Simulation summary

Within r2SCAN+U+rVV10, F8 Mo9 O23 (P1) is found to have a shear modulus G of 23 GPa and a Young's modulus E of 53 GPa.
Si1 Tc2 (I4/mmm) was studied in DFT-r2SCAN, where its shear modulus G equals 151 GPa and its Young's modulus E equals 387 GPa.
Zr9O2N4 (P-3c1) was studied in DFT-r2SCAN, where its shear modulus G equals 119 GPa and its Young's modulus E equals 297 GPa.
TiTaN (P21/m) was studied in DFT-r2SCAN, where its shear modulus G equals 139 GPa and its Young's modulus E equals 351 GPa.
MgHf3N4 (Pm-3m) was studied in DFT-r2SCAN, where its shear modulus G equals 191 GPa and its Young's modulus E equals 461 GPa.
Within DFT-r2SCAN, Cu6 H2 Ni1 Os7 Ru2 Zn2 (P3m1) is found to have a shear modulus G of 113 GPa and a Young's modulus E of 290 GPa.
O3 Ta1 V1 (R3c) was studied in DFT-r2SCAN, where its shear modulus G equals 67 GPa and its Young's modulus E equals 181 GPa.
KBa2PCl2 (P63/mmc) was studied in DFT-r2SCAN, where its shear modulus G equals 13 GPa and its Young's modulus E equals 34 GPa.
Within DFT-PBEsol, ScNbN2 (P63/mmc) is found to have a shear modulus G of 204 GPa and a Young's modulus E of 493 GPa.
potassium tetrachlorostannate(II) (Cc) was studied in r2SCAN+rVV10, where its shear modulus G equals 8 GPa and its Young's modulus E equals 20 GPa.
Within DFT-r2SCAN, SrPt4P6 (R-3) is found to have a shear modulus G of 84 GPa and a Young's modulus E of 214 GPa.
Within r2SCAN+rVV10, Al1 Ga1 Mg1 Se2 Te2 (C2) is found to have a shear modulus G of 19 GPa and a Young's modulus E of 49 GPa.